- monoclinic Be₁₀AlCl₃F₂₀ (1 0 1̄) surface (C2, #5): DFT-r2SCAN specific surface energy 0.3 J/m²
- monoclinic ZnGa₂Cl₄ (1 1 1̄) surface (P2₁/c, #14): r²SCAN+rVV10 (remark: perhaps lowered by a distortion) specific surface energy 0.2 J/m²